According to r²SCAN ΔSCF on r²SCAN+rVV10 geometries, a B atom (bonded to 3 C, and to O of the surface) of intact adsorbed BMe3 on Si(100)-(2×1) slab with one OH at the same end of every dimer in a row and one H at the opposite end (adsorbate coverage of 0.85 per nm²) (remark: its lab check passed, but had no case like this; the surface is metastable, as it has a lower form) has a B 1s BE (vs. E_vac of the adsorbate-free surface, one-point calibration to experiment) of 193.50 eV.
At the r²SCAN ΔSCF on r²SCAN+rVV10 geometries level, a B atom (in BH3; bonded to 3 H, and to C and Si of the surface) of reacted BH3 (turned into CH6B (with CH3 from the slab, on Si)) on α-cristobalite SiO₂(101) slab terminated by 2.4 Me3SiO and 2.4 OH groups per nm² of surface (adsorbate coverage of 0.61 per nm²) (remark: its lab check passed, but had no case like this; one of several forms of this termination; other products may be lower) shows a B 1s BE (vs. E_vac of the adsorbate-free surface, one-point calibration to experiment) of 194.09 eV.
According to r²SCAN ΔSCF on r²SCAN+rVV10 geometries, a B atom (bonded to 3 F, and to N of the surface) of intact adsorbed BF3 on pristine GaN (101̄0) facet (adsorbate coverage of 1.01 per nm²) (remark: its lab check passed, but had no case like this; partly dissociated, with a bond stretched by over 18%) has a B 1s BE (vs. E_vac of the adsorbate-free surface, one-point calibration to experiment) of 198.29 eV.
According to PBEsol ΔSCF on r²SCAN+rVV10 geometries, a B atom (bonded to 3 C, and to O of the surface) of intact adsorbed BMe3 on 0.25 ML O(fcc)/Ir(111)-(2×2) (adsorbate coverage of 0.98 per nm²) (remark: its lab check passed, but had no case like this) has a BE(B 1s) relative to the Fermi edge with single-line experimental calibration of 187.81 eV.